- hexagonal 2H-WS2 (P63/mmc) with S sites 2.08% occupied by Ge (7.7×10²⁰ dopants/cm³), bulk layered crystal, periodic neutral dopants, undoped r2SCAN+rVV10 lattice, site symmetry 3m, no SOC: TASK on r2SCAN+rVV10 geometries (remark: not checked against measurements; another form is close in energy, and other methods may prefer it; one dopant per cell can't show mixed charge states) host-band free-carrier density normalised to the dopant density 0.00
- hexagonal 2H-WSe2 (P63/mmc) with W sites 4.17% occupied by Ru (6.7×10²⁰ dopants/cm³), bulk layered host, neutral dopants in periodic supercell geometry, lattice held at undoped r2SCAN+rVV10 values, site sym. mm2, w/o SOC: LAK on r2SCAN+rVV10 geometries (remark: not checked against measurements; another form is close in energy, and other methods may prefer it; one dopant per cell can't show mixed charge states) host-band free-carrier density normalised to the dopant density 0.00
- nitrogen-doped 2H-MoTe2 (P63/mmc) at a doping concentration of 1.6×10²¹ cm⁻³ (6.25% of Te sites), ordered uncharged dopants in a bulk layered crystal, r2SCAN+rVV10-optimized lattice of the undoped material, spin-orbit effects ignored: r2SCAN on r2SCAN+rVV10 geometries (remark: not checked against measurements; one dopant per cell can't show mixed charge states) host-band free-carrier density normalised to the dopant density 0.00
- rutile-phase GeO2 (space group P42/mnm) with 2.08% of the Ge atoms replaced by Ti (7.5×10²⁰ cm⁻³), periodically repeated neutral dopants, lattice constants fixed at the undoped r2SCAN values, no SOC: LAK on r2SCAN geometries (remark: not checked against measurements) host-band free-carrier density normalised to the dopant density 0.00
- hexagonal 2H-MoSe2 (P63/mmc) with Mo sites 4.17% occupied by W (6.7×10²⁰ dopants/cm³), ordered uncharged dopants in a bulk layered crystal, r2SCAN+rVV10-optimized lattice of the undoped material, spin-orbit effects ignored: TASK on r2SCAN+rVV10 geometries (remark: not checked against measurements) host-band free-carrier density normalised to the dopant density 0.00
- InAs (F-43m) with F on 3.12% of the As sites (5.6×10²⁰ cm⁻³), periodic array of neutral dopants, at the undoped r2SCAN+rVV10 lattice, site symmetry mm2, no spin-orbit coupling: DFT-r2SCAN (remark: not checked against measurements; one dopant per cell can't show mixed charge states) host-band free-carrier density normalised to the dopant density 0.00
- cubic ZnS (F-43m) doped with Ga on 1.56% of the Zn sites (4.0×10²⁰ cm⁻³), periodically repeated neutral dopants, lattice constants fixed at the undoped r2SCAN values, no SOC: DFT-r2SCAN (remark: not checked against measurements; one dopant per cell can't show mixed charge states) host-band free-carrier density normalised to the dopant density 0.00
- rutile GeO2 (P42/mnm) doped with Hf on 6.25% of the Ge sites (2.2×10²¹ cm⁻³), periodically repeated neutral dopants, lattice constants fixed at the undoped r2SCAN values, no SOC: LAK on r2SCAN geometries (remark: not checked against measurements) host-band free-carrier density normalised to the dopant density 0.00
- hexagonal 2H-MoTe2 (P63/mmc) with Te sites 1% occupied by S (2.6×10²⁰ dopants/cm³), ordered uncharged dopants in a bulk layered crystal, r2SCAN+rVV10-optimized lattice of the undoped material, spin-orbit effects ignored: TASK on r2SCAN+rVV10 geometries (remark: not checked against measurements) host-band free-carrier density normalised to the dopant density 0.00
- rutile-phase GeO2 (space group P42/mnm) with 2.08% of the Ge atoms replaced by Hf (7.5×10²⁰ cm⁻³), periodically repeated neutral dopants, lattice constants fixed at the undoped r2SCAN values, no SOC: LAK on r2SCAN geometries (remark: not checked against measurements) host-band free-carrier density normalised to the dopant density 0.00
- P63mc 4H-SiC with 1.56% substitution of Si by Se (7.6×10²⁰ cm⁻³), neutral impurity under periodic boundary conditions, cubic-like (k) site surrounded by 4 C, site-symmetry group 3m, cell held at the undoped r2SCAN lattice, without spin-orbit coupling: DFT-r2SCAN (remark: not checked against measurements; another form is close in energy, and other methods may prefer it; one dopant per cell can't show mixed charge states) host-band free-carrier density normalised to the dopant density 0.00
- P63mc 4H-SiC with 1.56% substitution of Si by Ti (7.6×10²⁰ cm⁻³), neutral impurity under periodic boundary conditions, cubic-like (k) site surrounded by 4 C, site-symmetry group 3m, cell held at the undoped r2SCAN lattice, without spin-orbit coupling: TASK on r2SCAN geometries (remark: not checked against measurements; another form is close in energy, and other methods may prefer it) host-band free-carrier density normalised to the dopant density 0.00
- heavily doped GaP (F-43m) with 3.12% substitution of Ga by Al ([Al] = 7.7×10²⁰ cm⁻³), periodically repeated neutral dopants, lattice constants fixed at the undoped r2SCAN values, no SOC: TASK on r2SCAN geometries (remark: not checked against measurements) host-band free-carrier density normalised to the dopant density 0.00
- Mn-substituted GaN (P63mc, Ga-site dopant fraction 2.78%, dopant concentration 1.2×10²¹ cm⁻³), neutral dopants in a periodic supercell, lattice constants fixed at the undoped r2SCAN values, 3m site symmetry, without SOC: TASK on r2SCAN geometries (remark: not checked against measurements; one dopant per cell can't show mixed charge states) host-band free-carrier density normalised to the dopant density 0.00
- 4H polytype of SiC (P6₃mc) with vanadium substituted for 6.25% of its silicon atoms (3.0×10²¹ dopants per cm³), periodic array of neutral dopants, site beside 4 C (quasi-cubic), at the undoped r2SCAN lattice, no spin-orbit coupling: DFT-r2SCAN (remark: not checked against measurements; one dopant per cell can't show mixed charge states) host-band free-carrier density normalised to the dopant density 0.00
- heavily magnesium-doped 3C-SiC (F-43m, doping concentration 1.5×10²¹ cm⁻³, 3.12% Si-site substitution), periodically repeated neutral dopants, lattice constants fixed at the undoped r2SCAN values, no SOC: HSE06 on r2SCAN geometries (remark: not checked against measurements; one dopant per cell can't show mixed charge states) host-band free-carrier density normalised to the dopant density 0.00